Simulation summary

formula	space group	system	theory	remark	result
rhombohedral GdNiIn<sub>4</sub>Ge<sub>2</sub>	R-3m	-	MACE-MPA-0 (machine-learned potential)	without LO-TO splitting	highest phonon wavenumber at q = 0 (without LO–TO splitting) 178 cm-1
BaIr2Tl5	Immm	at 1.5 GPa	vdW-DF2	-	DOS within ~0.2 eV of E<sub>F</sub> 0.478 states/eV per atom
tetragonal Nb<sub>3</sub>Ru<sub>4</sub>Cu	I4/mmm	-	LDA	-	DOS within ~0.2 eV of E<sub>F</sub> 0.363 states/eV per atom
orthorhombic Sn	Cmcm	-	PBEsol	-	DOS within ~0.4 eV of E<sub>F</sub> 0.093 states/eV per atom
orthorhombic Zr<sub>2</sub>VGe<sub>6</sub>	C222	-	PBEsol	without LO-TO splitting	highest phonon wavenumber at q = 0 (without LO–TO splitting) 261 cm-1
monoclinic Tl<sub>2</sub>NbBr<sub>6</sub>	C2/m	-	MACE-MPA-0 (machine-learned potential)	-	E<sub>form</sub> -1.07 eV atom⁻¹
ZnAlGaSe2Te2	C2	-	LDA	-	average electron effective mass 0.15 m_e
rhombohedral LaTlSe<sub>2</sub>	R-3m	-	WC	-	directionally averaged hole effective mass (harmonic mean) 0.345 m_e